With DFT (r2SCAN), we obtain for BaSrBiF2 (I4mm, tetragonal) a calculated band gap of 0.00 eV.

With hybrid DFT (HSE06), we obtain for an arsenic-on-gallium substitution (As_{Ga}) in MgPt5Ga (P4/mmm, tetragonal) (1 in 4) a density of states within about 0.4 eV of the Fermi level of 0.526 states/eV per atom.

Calculations on Ir4CuAuZn6 (C2/m, monoclinic) with DFT (PBEsol) (remark: doubtful: it relaxed to a cell whose proportions differ from the given one's by over 8%) yield a volume of 13.5 Å³ per atom.

Calculations on a neutral vacancy on the scandium sublattice (V_{Sc}) in ScMoO4F (C2/m, monoclinic) (28-atom cell, from the pure elements) with DFT (r2SCAN) (remark: doubtful: the cell isn't fully relaxed) yield a formation energy of 17.32 eV.

Calculations on a neutral antimony-on-indium antisite defect (Sb_{In}) (next to 4 Sb) in In3Al4As4Sb3 (P1, triclinic) (42-atom cell, from the pure elements) with r2SCAN+D4 (remark: doubtful: it includes the strain energy of another functional's geometry) yield a formation energy of 1.59 eV.

Calculations on a neutral sulfur-on-tellurium antisite defect (S_{Te}) (site 2 of 3) in Ga8Te3Se4S (Pm, monoclinic) (32-atom cell) with DD-r2SCANH yield a calculated widest gap near the Fermi level of 1.759 eV and a calculated gap between filled and empty levels of 1.759 eV.

With HSE12, we obtain for a RhCo2Al4(10-11) slab (R-3m, rhombohedral) (10.4 Å film) (remark: doubtful: it includes the strain energy of another functional's geometry) a surface energy of 0.68 J/m².

Calculations on TaVAl6 (P4/mmm, tetragonal) with WC yield a density of states within about 0.4 eV of the Fermi level of 0.242 states/eV per atom.

Calculations on a neutral vacancy on the hafnium sublattice (V_{Hf}) in Hf4NiAl (P4/mcc, tetragonal) (24-atom cell, from the pure elements) with DFT (r2SCAN) yield a formation energy of 2.72 eV.

With BEEF-vdW, we obtain for a bismuth-on-antimony substitution (Bi_{Sb}) in SrPdSb (P63/mmc, hexagonal) (1 in 8) a density of states within about 0.4 eV of the Fermi level of 0.752 states/eV per atom.

With rVV10, we obtain for a sheet of Cu2TeBr6 (R-3, rhombohedral) (1 layer) a formation energy of -0.49 eV per atom.

Calculations on CaSn2O3 (Pnma, orthorhombic) with MS0 yield a hole mass (harmonic mean over directions) of 1.112 m_e.